Computed values

At the r2SCAN+rVV10 level, KNb2AsS2 (space group P-6m2) shows a shear modulus of 52 GPa and a modulus of elasticity of 133 GPa.

According to r²SCAN, Lu5MgAl5SiO18 (space group P21) has a shear modulus of 129 GPa and a modulus of elasticity of 323 GPa.

According to r²SCAN, YPd (space group Cmcm) has a shear modulus of 28 GPa and a modulus of elasticity of 75 GPa.

At the r2SCAN+U level, Ni3TeO6 (space group R3) shows a shear modulus of 87 GPa and a modulus of elasticity of 224 GPa.